Simulation summary

- Ti2Mo2CN (I-4m2), neutral molybdenum interstitial, periodic cell with 30 atoms: r²SCAN density of states within about 0.4 eV of the Fermi level 0.558 states/eV per atom
- NaGa4 (I4/mmm), sodium-site cadmium, sublattice concentration 1/5: GGA-PBE density of states within about 0.4 eV of the Fermi level 0.259 states/eV per atom
- Mo3ReS8, isolated sheet: r²SCAN density of states within about 0.4 eV of the Fermi level 0.278 states/eV per atom
- GdCo4Ni (Cmmm): WC density of states within about 0.4 eV of the Fermi level 1.371 states/eV per atom, spin polarisation near the Fermi level -58.34 %, largest spin moment on one atom 6.802 μB
- Ta4Nb2C2N (P1): GGA-PBEsol density of states within about 0.4 eV of the Fermi level 0.351 states/eV per atom, energy of mixing from Ta4Nb2N3 and Ta4Nb2C3 in the Cm structure -14.62 meV/atom
- RuWO5 (Amm2), oxygen-site nitrogen (next to 2 W), 5% N-doped: GGA-PBEsol density of states within about 0.4 eV of the Fermi level 0.283 states/eV per atom
- TaGe2 (P6_222): PW91 density of states within about 0.4 eV of the Fermi level 0.327 states/eV per atom
- NiCu2Al3 (P2/m): GGA-PBE density of states within about 0.4 eV of the Fermi level 0.221 states/eV per atom
- Li4RhH4 (I4/m): GGA-PBE density of states within about 0.4 eV of the Fermi level 0.141 states/eV per atom
- NbW2MoSi8 (Cmmm), silicon-site gallium (next to 3 Nb, 5 Si and 2 W), 12.5% Ga-doped: GGA-PBEsol density of states within about 0.4 eV of the Fermi level 0.305 states/eV per atom
- Ru3Ga4 (P-1), with -0.5% equibiaxial strain applied parallel to (100): r²SCAN density of states within about 0.4 eV of the Fermi level 0.670 states/eV per atom
- ScNi2 (Fd-3m), scandium-site hafnium, 25% Hf-doped: GGA-PBEsol (remark: doubtful: the average over energy may be far from the value at the Fermi level itself, and can even change the other way) density of states within about 0.4 eV of the Fermi level 0.753 states/eV per atom
- ZnBi (Pbca): GGA-PBE density of states within about 0.4 eV of the Fermi level 0.164 states/eV per atom
- CaZn2Sb2 (P-3m1), calcium-site silver, sublattice concentration 1/6: r²SCAN density of states within about 0.4 eV of the Fermi level 0.123 states/eV per atom
- ZrTiAl2Sb2 (F222), neutral vacancy on the zirconium sublattice, periodic cell with 36 atoms: GGA-PBE density of states within about 0.4 eV of the Fermi level 0.545 states/eV per atom
- VTa2NbC4 (Pmm2), neutral vacancy on the vanadium sublattice, periodic cell with 32 atoms: r²SCAN density of states within about 0.4 eV of the Fermi level 0.348 states/eV per atom